First-principles data

| Formula | Space group | System | Functional | Remark | Result |
|---|---|---|---|---|---|
| Re atom at an interstitial site inside a suspended 2H-MoS₂ monolayer | - | - | rev-vdW-DF2 | the same atoms are lower as another defect; such values missed their lab check | charge-state transition level (+/0) referenced to the VBM 0.69 eV; donor ionization energy (+/0) 1.04 eV; defect level ε(+1/0) with respect to the vacuum level -5.47 eV; acceptor ionization energy (0/−) 1.74 eV; charge-state transition level (0/−) under the CBM -0.02 eV; defect level ε(0/-1) with respect to the vacuum level -4.42 eV |
| amorphous phase of Nb₂O₅ | - | reaction Nb-O + HBr → Nb-Br + H-O of one molecule with one Nb-O bond, at one 1.94 Å bond picked as typical, with the attacked Nb bonded to 7 O, and the leaving O to 2 Nb at an angle of 166° to the bond, at the transition state | r2SCAN+rVV10 | a learned potential made the glass; the attacked bond doesn't fully break | wavenumber of the imaginary mode with the remaining glass immobilised 420 cm⁻¹; distance of the departing oxygen atom from the attacked niobium atom 2.05 Å; Nb···Br separation of the attacked centre and the guest molecule's Br 2.98 Å; Br(molecule)–H(transferred) distance 1.45 Å; distance between the leaving O and the transferred H 1.79 Å |
| amorphous indium gallium zinc oxide with an atomic ratio of In:Ga:Zn = 1:3:6 | - | Zn atom (neighbours O at 1.85, 1.90 and 1.92 Å; nearest metal Zn at 3.07 Å; 2.31 Å from the defect) at an O vacancy (charge +2; the missing O was bonded to 1 Ga and 3 Zn; nearest metals Zn at 2.3 Å, Zn at 2.5 Å, Zn at 2.6 Å, Ga at 2.8 Å and Zn at 3.2 Å) | LAK ΔSCF on r2SCAN geometries | not checked against measurements; a learned potential made the glass; includes a lasting rearrangement of the glass; without the cell's charged background, about 0.2 eV higher per unit of positive charge | Zn 2p core-level binding energy shift relative to the Zn average in the defect-free film 0.84 eV |
| reaction Cu(cyclo[CH2CH2CHCHCH2CHCHCH])* → Cu* + cyclo[CH2CH2CHCHCH2CHCHCH]* on Al/Cu-terminated η2-CuAl(001) (axes b < c < a) | - | - | r2SCAN+rVV10//rev-vdW-DF2 | this method puts whole depositions too far uphill | surface reaction energy ΔE, each adsorbate in its own cell 0.28 eV |
| transition state of the gas-phase protolysis TiCp(OH)Cl2 + H2O → TiCp(OH)2Cl + HCl | - | singlet path | ωB97X-D3(BJ) | - | unsigned imaginary frequency νi 128 cm⁻¹; Σq_Hirshfeld (atoms of reactant 1) -0.11 e |
| ligand-exchange pathway from AlH₂Cl + SiH₄ to AlH₃ + SiH₃Cl in the gas phase | - | - | transition-state theory with Eckart tunneling on PW6B95-D3(BJ)//ωB97X-D3(BJ) | not checked against measurements | decadic logarithm of the reaction rate constant in cm³ per molecule per second at 100 °C in the high-pressure limit -22.8; decadic logarithm of the reaction rate constant in cm³ per molecule per second at 200 °C in the high-pressure limit -20.6; decadic logarithm of the reaction rate constant in cm³ per molecule per second at 300 °C in the high-pressure limit -19.2; decadic logarithm of the reaction rate constant in cm³ per molecule per second at 400 °C in the high-pressure limit -18.1 |
| amorphous indium gallium zinc oxide with an atomic ratio of In:Ga:Zn = 3:2:1 | - | Zn atom (bonded to 4 O at 1.95 to 2.13 Å), defect-free, quenched sample 8 | LAK on r2SCAN geometries | such values missed their lab check; a learned potential made the glass | ⁶⁷Zn quadrupolar coupling constant C_Q 27.5 MHz |
| the reaction AlH2(Cp)* → AlH2* + (Cp)* on Al-terminated D023-ZrAl3(110) | - | - | optB88-vdW//rev-vdW-DF2 | this method puts whole depositions too far uphill | surface reaction energy ΔE, each adsorbate in its own cell 0.40 eV |
| bilayer of GaSe-type Ga2SSe (S-Ga-Ga-Se from the bottom) on ZrS2 midway between AbC AccA and AbC BaaB stacking | - | sites lettered from the bottom, anions in capitals, strained to a common lattice | optB86b-vdW | not checked against measurements; sensitive to the choice of valence shells | energy relative to AbC AccA stacking 18.67 meV per unit cell; vertical distance between the nearest atomic planes of adjacent layers 3.141 Å |
| indium zinc oxide (amorphous, 1 In per 3 Zn) | - | In atom (bonded to 5 O at 2.06 to 2.24 Å), defect-free, quenched sample 6 | LAK on r2SCAN geometries | such values missed their lab check, which had only other elements; a learned potential made the glass | ¹¹⁵In quadrupole coupling C_Q (eQV_zz/h) -219 MHz |
| otherwise clean Ge(001)-2×1 | - | reaction F* + H* → HF(g) (recombinative desorption) at neighbouring atoms of two dimers in one row (Ge-F and Ge-H), 2.56 nm² cell | RPBE//r2SCAN+rVV10 | not checked against measurements | energy change of reaction, final state = separated products 0.82 eV; ΔE_rxn (adsorbed products, before desorption) 0.92 eV; E_des (product) -0.11 eV |
| NbC (niobium carbide) | Fm3̄m, No. 225 | interstitial Pt diffusion | DFT-r2SCAN | - | q_Bader(Pt) at the transition state -0.41 e; m_Pt at the TS 0 μB; relaxation volume at the saddle point 26.9 Å3; shortest Pt–C separation in the transition-state geometry 1.96 Å; shortest Pt–Nb separation in the transition-state geometry 2.24 Å |
| In/La co-substituted wurtzite AlN with cation-site fractions of 16.7% In and 16.7% La | - | stress-free, one quasi-random Al32In8La8N48 cell | r2SCAN+rVV10 | this method missed its lab check | electromechanical coupling coefficient k_t² 4.1 % |
| substitutional Zr impurity at a lattice site 3.0 Å beneath the (101̄0) surface of Ru | - | - | RPBE on rescaled rev-vdW-DF2 geometries | the same calculation in rev-vdW-DF2 missed its lab check on pure metals | Zr_Ru defect formation energy with chemical potentials from solid Zr and solid Ru -0.63 eV; energy change on moving the impurity to this site from an equivalent site 4.6 Å below the surface -0.24 eV |
| short-circuited NiSi₂(110)/HfO₂(001)/NiSi₂(110) capacitor with a ferroelectric Pca2_1 film | - | 8 cation planes thick, fluorite-type NiSi2 strained to fit the film, abrupt single-domain model, polarization counted from cubic fluorite, polarized from bottom to top, with one O moved from the film's outermost layer into the electrode at the bottom interface, one per 79 Å², neutral cell, planes counted from the interface that the polarization points away from | r2SCAN+rVV10 | not checked against measurements | band shift due to the defect at cation plane 1, relative to EF 0.12 eV; band shift due to the defect at cation plane 2, relative to EF 0.05 eV; band shift due to the defect at cation plane 3, relative to EF 0.05 eV; band shift due to the defect at cation plane 4, relative to EF 0.03 eV; band shift due to the defect at cation plane 5, relative to EF 0.03 eV; band shift due to the defect at cation plane 6, relative to EF 0.02 eV |
| Si3N4 | P31c | α-Si3N4-type structure, in shear on (0001) along [-12-10], other stresses relaxed | DFT-r2SCAN | the indices depend on the axes' setting, which may be turned 180° about c from the usual one | separation of the silicon–nitrogen neighbours most extended by the load when sheared to 17.5% strain 1.777 Å; separation of the silicon–nitrogen neighbours most extended by the load when sheared to 21% strain 1.790 Å; separation of the silicon–nitrogen neighbours most extended by the load when sheared to 24.5% strain 1.803 Å; separation of the silicon–nitrogen neighbours most extended by the load when sheared to 28% strain 1.816 Å; separation of the silicon–nitrogen neighbours most extended by the load when sheared to 29.8% strain 1.822 Å; separation of the silicon–nitrogen neighbours most extended by the load when sheared to 30.6% strain 1.823 Å |
| In_6/1T-SnS₂ (monolayer) | - | lowest form found, unreacted with the surface | DFT-PBEsol | the same calculation in r2SCAN+rVV10 missed its lab check; a larger cell may hold a lower, longer shape; rests on an intact structure that is metastable against reacting with the surface | binding energy per atom relative to isolated adatoms (positive = bound) -0.15 eV; dissociation energy for loss of one atom as an isolated adatom 0.06 eV; mean adsorption energy per atom relative to free atoms (positive = exothermic) 2.42 eV; dissociation energy into adsorbed 4-atom and 2-atom clusters -0.02 eV; dissociation energy into adsorbed 3-atom and 3-atom clusters -0.02 eV |
| zinc-blende SiGe | - | V_Ge–Hᵢ, an ordered alloy, net spin 1 μB at charge 0 and 0 μB at charge -1 | DFT-HSE06 | the same atoms are lower as another defect; the spin is unsure; such values missed their lab check | effective phonon energy ħΩ in charge state 0, along the 0/-1 configuration coordinate 13 meV; lattice relaxation energy in charge state -1, starting from the relaxed structure of charge state 0 0.35 eV; Huang-Rhys parameter for charge state -1, from the relaxed geometry of charge state 0 23; effective phonon energy ħΩ in charge state -1, along the 0/-1 configuration coordinate 15 meV; spectral width of the emission at T = 0 K (e⁻ capture, initial q = 0) 0.07 eV |
| 2H-MoS₂ (P63/mmc) substitutionally doped with iron to 7.7×10²⁰ cm⁻³ (4.17% of the molybdenum sites) | - | bulk layered crystal, periodic array of neutral dopants, at the undoped r2SCAN+rVV10 lattice, site symmetry mm2, no spin-orbit coupling | LAK on r2SCAN+rVV10 geometries | not checked against measurements; another form is close in energy, and other methods may prefer it | calculated mean energy of the majority-spin in-gap impurity band above the valence band maximum 0.57 eV; calculated E_min − E_VBM for the majority-spin impurity band in the gap 0.34 eV; calculated upper edge of the majority-spin impurity band in the gap, measured from the valence band maximum 0.80 eV; electron filling of the in-gap majority-spin dopant band 0.0 %; Fe character of the majority-spin in-gap impurity band 34 %; weight of the majority-spin in-gap impurity band on the neighbors of Fe 33 % |
| amorphous phase of InGaZnO₄ | - | reaction Zn-O + NH3 → Zn-NH2 + H-O of one molecule with one Zn-O bond, at one 1.97 Å bond picked as typical, with the attacked Zn bonded to 5 O, and the leaving O to 1 Zn and 3 In at angles of 92°, 115° and 139° to the bond | r2SCAN+rVV10 | barely checked against measurements; a learned potential made the glass; other bonds change too; probably about 0.2 eV too low, to judge by coupled cluster on molecules; the search is unsure in glasses with a metal; includes the molecule's move from another atom, where it may react more easily; the attacked bond doesn't fully break | ΔE‡ relative to the molecule's lowest minimum beside the bond 1.87 eV |
| bare TiN(100) | - | Cl atom (bonded to Mo, and to Ti of the surface; one of 3 alike) of intact adsorbed MoOCl4, coverage 0.86 per nm² | RPBE ΔSCF on r2SCAN+rVV10 geometries | its lab check passed, but had no case like this; partly dissociated, with a bond stretched by over 18%; may be in another magnetic state | Cl 2p3/2 core-level binding energy relative to EF (calibrated against one experimental peak) 198.59 eV |
| gaseous SiCl3(OiPr) | - | name: trichloro(isopropoxy)silane | CCSD(T)//ωB97X-D3(BJ) | not checked against measurements | vertical IE 11.09 eV; IE_ad 10.28 eV; adiabatic EA 0.26 eV; negative-ion vertical detachment energy 2.49 eV |
| gaseous GaCl2Br | - | name: bromodichlorogallium | binary-encounter-Bethe (BEB) theory on G0W0 levels//ωB97X-D3(BJ) | this method missed its lab check | maximum total ionisation cross section by electron impact 13.0 Å² |
| zinc-blende indium phosphide | F4̄3m, No. 216 | Ag_In center, charge -2, atom: In with 4 P at 2.52 to 2.58 Å, 4.1 Å from the defect | HSE06 ΔSCF on r2SCAN geometries | such values missed their lab check, which had only other elements; one k-point can split like atoms by about 0.3 eV | In 3d BE shift vs. pristine crystal -0.61 eV |